First-principles data

Calculations on a sheet of ε-indium(II) selenide (1 monolayer) with PBE+D3(BJ) (remark: doubtful) yield a hole effective mass (harmonic mean over directions) of 3.556 m_e.
Calculations on a (001) slab of rock-salt rubidium chloride (19.6 Å thick film) with PBE+D3 (remark: doubtful: it includes the strain energy of another functional's geometry) yield an E_surf of 0.20 J m⁻².